DFT results

Q: What does PW91 give for a Mn-on-Fe substitution in C15 HfFe₂ (25% Mn-doped)?
A: The N(E) within ~0.4 eV of E_F is 0.909 states/eV per atom, the spin polarization ratio near the Fermi energy is 14.74 %, the total spin magnetic moment of the cell is 5.867 μB and the largest atomic spin magnetic moment is 1.822 μB.

Q: What does PBE+D3(BJ) give for the (112̄0) surface of trigonal ordered GaAs₀.₅Sb₀.₅ (space group P3m1) (d_slab = 10.6 Å) (remark: doubtful: it includes the strain energy of another functional's geometry)?
A: The surface formation energy is 0.58 J m⁻².

Q: What does PBE give for orthorhombic ZnSiO₃ (space group Imm2)?
A: The lattice constant a is 2.775 Å, the lattice constant b is 11.02 Å and the unit-cell edge length c is 5.923 Å.

Task: estimate the PBEsol result for Zn substituting for In in InAl3N3As (space group P3m1) (under +3% of biaxial strain in the (0001) plane (on the ordered crystal's own axes), 1 in 4).
Answer: lattice constant a 3.481 Å, unit-cell edge length c 11.07 Å, ⟨d⟩ from the doped site to its 4 NNs 2.070 Å and relative variation of the volume per atom -1.449 %